{"formula": "V adatom on Al(100)", "xc": "r²SCAN+rVV10", "remark": "this method missed its lab check on barriers", "hopping diffusion barrier in the easiest direction [eV]": 0.848, "barrier for exchange with a surface atom [eV]": 0.460}
{"formula": "In adatom on Au(100)", "xc": "PBEsol", "remark": "the same calculation in r2SCAN+rVV10 missed its lab check on barriers", "hopping diffusion barrier in the easiest direction [eV]": 0.461, "barrier for exchange with a surface atom [eV]": 0.345}
{"formula": "Pt/W(110) (single adatom, 3% biaxial tensile strain)", "xc": "r²SCAN+rVV10", "remark": "not checked against measurements", "hopping diffusion barrier in the easiest direction [eV]": 0.588}
{"formula": "Mn/Ru(0001) (single adatom, 1.5% biaxial tensile strain)", "xc": "RPBE", "remark": "not checked against measurements", "hopping diffusion barrier in the easiest direction [eV]": 0.174}
{"formula": "a single Sn adatom on bare TiN(111), ending in Ti", "xc": "RPBE", "remark": "the same calculation in r2SCAN+rVV10 missed its lab check on barriers; the program warned about an electronic state; the slab's magnetism may be an artefact", "hopping diffusion barrier in the easiest direction [eV]": 0.104}
{"formula": "lone tungsten atom on platinum (111) carrying 25% of a monolayer of nitrogen", "xc": "PBEsol", "remark": "not checked against measurements; the adatom is metastable, as it's lower once it enters or rearranges the surface; it may sink or react before it hops; the added element's arrangement is assumed", "hopping diffusion barrier in the easiest direction [eV]": 1.273}
{"formula": "isolated Ru atom adsorbed on 1L-WS₂ at +3% biaxial strain", "xc": "HSE06//r²SCAN+rVV10", "remark": "the same calculation in r2SCAN+rVV10 missed its lab check on barriers", "hopping diffusion barrier in the easiest direction [eV]": 0.978}
{"formula": "single manganese adatom on the bare NiSi(010) surface indexed in the Pnma setting with b as the smallest lattice parameter", "xc": "RPBE", "remark": "the same calculation in r2SCAN+rVV10 missed its lab check on barriers; the thin slab distorts; the surface is metastable, as it has a lower form", "hopping diffusion barrier in the easiest direction [eV]": 0.793}
{"formula": "Ta/Cu(100) (single adatom, 1.5% biaxial tensile strain)", "xc": "RPBE", "remark": "not checked against measurements; functionals disagree on its spin", "hopping diffusion barrier in the easiest direction [eV]": 0.695, "barrier for exchange with a surface atom [eV]": 0.243}
{"formula": "Ti/Co(0001) (single adatom, 1.5% biaxial tensile strain)", "xc": "r²SCAN+rVV10", "remark": "not checked against measurements", "hopping diffusion barrier in the easiest direction [eV]": 0.131}
{"formula": "single tungsten adatom on the fluorine-terminated (111) surface of silicon (one fluorine atom per top-layer atom)", "xc": "HSE06//r²SCAN+rVV10", "remark": "the same calculation in r2SCAN+rVV10 missed its lab check on barriers; the adatom is metastable, as it's lower once it enters or rearranges the surface; it may sink or react before it hops; assumes that the spin changes freely along the path; an idealized termination", "hopping diffusion barrier in the easiest direction [eV]": 1.288}
{"formula": "Sn adatom on Rh(100)", "xc": "r²SCAN+rVV10", "remark": "this method missed its lab check on barriers; the program warned about an electronic state", "hopping diffusion barrier in the easiest direction [eV]": 0.753}
{"formula": "a single Hf adatom on bare GaN(10-10)", "xc": "rev-vdW-DF2", "remark": "the same calculation in r2SCAN+rVV10 missed its lab check on barriers; the adatom is metastable, as it's lower once it enters or rearranges the surface; it may sink or react before it hops; assumes that the spin changes freely along the path", "hopping diffusion barrier in the easiest direction [eV]": 1.677, "hopping diffusion barrier in the second easiest direction [eV]": 4.231}
{"formula": "individual Os atom on an uncovered AlN(10-10) substrate", "xc": "HSE06//r²SCAN+rVV10", "remark": "the same calculation in r2SCAN+rVV10 missed its lab check on barriers; assumes that the spin changes freely along the path; functionals disagree on its spin", "hopping diffusion barrier in the easiest direction [eV]": 0.375, "hopping diffusion barrier in the second easiest direction [eV]": 1.389}
{"formula": "Nb adatom on Mo(211)", "xc": "r²SCAN+rVV10", "remark": "this method missed its lab check on barriers; the slab's magnetism may be an artefact", "hopping diffusion barrier in the easiest direction [eV]": 0.501, "barrier for exchange with a surface atom [eV]": 1.321}
{"formula": "single Cl adatom supported on a MoSe₂ monolayer sheet", "xc": "HSE06//r²SCAN+rVV10", "remark": "the same calculation in r2SCAN+rVV10 missed its lab check on barriers", "hopping diffusion barrier in the easiest direction [eV]": 0.301}
{"formula": "Ir adatom on Os(0001)", "xc": "PBEsol", "remark": "the same calculation in r2SCAN+rVV10 missed its lab check on barriers", "hopping diffusion barrier in the easiest direction [eV]": 0.684}
{"formula": "a single Ge adatom on monolayer h-BN", "xc": "r²SCAN+rVV10", "remark": "this method missed its lab check on barriers", "hopping diffusion barrier in the easiest direction [eV]": 0.342}
{"formula": "Au/Ir(111) (single adatom, 3% biaxial tensile strain)", "xc": "RPBE", "remark": "not checked against measurements", "hopping diffusion barrier in the easiest direction [eV]": 0.153}
{"formula": "H adatom on Nb(100)", "xc": "r²SCAN+rVV10", "remark": "this method missed its lab check on barriers", "hopping diffusion barrier in the easiest direction [eV]": 0.275}
{"formula": "a single P adatom on bare β-Mo2N(001)", "xc": "rev-vdW-DF2", "remark": "the same calculation in r2SCAN+rVV10 missed its lab check on barriers", "hopping diffusion barrier in the easiest direction [eV]": 2.116}
{"formula": "a single Ti adatom on Ta(110) under 1.5% of biaxial compression", "xc": "PBEsol", "remark": "not checked against measurements; functionals disagree on its spin", "hopping diffusion barrier in the easiest direction [eV]": 0.253}
{"formula": "individual Zn atom on an uncovered InAs(110) substrate", "xc": "HSE06//r²SCAN+rVV10", "remark": "the same calculation in r2SCAN+rVV10 missed its lab check on barriers", "hopping diffusion barrier in the easiest direction [eV]": 0.473, "hopping diffusion barrier in the second easiest direction [eV]": 0.572}
{"formula": "isolated Ni adatom on clean anatase TiO₂(101)", "xc": "rev-vdW-DF2", "remark": "the same calculation in r2SCAN+rVV10 missed its lab check on barriers; the adatom is metastable, as it's lower once it enters or rearranges the surface; it may sink or react before it hops; it lies within the top layers, so is no ordinary adatom; assumes that the spin changes freely along the path", "hopping diffusion barrier in the easiest direction [eV]": 1.003, "hopping diffusion barrier in the second easiest direction [eV]": 1.370}